Simulation summary

- orthorhombic Nb2ZrN3 (space group Immm), (001) plane strained biaxially by +2%: TPSS N(E) within ~0.2 eV of E_F 0.382 states/eV per atom
- CdSn3S4 (space group R-3m): GGA-PBE cell volume per atom 24 Å³/atom
- rhombohedral Zn2Li2PAs (space group R3m), (0001) plane strained biaxially by +1.2%: GGA-PBE strain energy per atom 1.801 meV per atom, mean in-plane stress σ_∥ (positive = tensile) 1.578 GPa
- H2MnO2 (space group C2/m): rVV10 total magnetic moment per atom 0.0 μB/atom
- Sn3S2Se4, free-standing 2D crystal, biaxial in-plane strain ε = +1.6%: GGA-PBEsol harmonic mean of the directional hole effective masses 0.405 m₀, strain energy per atom 4.794 meV per atom, mean normal membrane stress (tension positive) 1.253 N/m
- tetragonal Cd2SO (space group P4/mmm), (110) plane strained biaxially by +1%: PET-OMat-S (machine-learned potential) strain energy per atom 1.445 meV per atom, mean in-plane stress σ_∥ (positive = tensile) 1.312 GPa
- LuYO3 (space group P3m1): GGA-PBEsol lowest Γ-point phonon frequency excluding acoustic modes (imaginary reported as negative) 122.8 1/cm, ε_∞ (isotropic average) 4.441, static refractive index n(0) averaged over directions 2.107, birefringence n_∥ − n_⊥ relative to the optic axis -0.036
- monoclinic AlScO3 (space group Cm), -0.8% [100] uniaxial strain: r²SCAN a 11.64 Å, length of lattice vector b 3.032 Å, cell parameter along the c axis 6.336 Å, mass density 3.720 g/cm^3, average nearest-neighbor distance 1.886 Å, minimum distance from Al to its nearest neighbors 1.780 Å; vs lab value: unstrained AlScO3 (perovskite, Pnma): density 4.28 g/cm³